rVV10 run on SnTi4GeAs2Te4 (I-42m), at a pressure of 3 GPa finished: V/N = 20.7 Å³ per atom
PBEsol run on MnCo2Al4 (R-3m) (remark: not the ground state) finished: V/N = 13.0 Å³ per atom
r2SCAN run on half-Heusler PbPtZr finished: theoretical minimum direct band gap = 1.650 eV
r2SCAN run on AlB2-type VB2, uniaxially strained by +1.5% along [0001] finished: mean lateral strain ε_lat = -0.213 %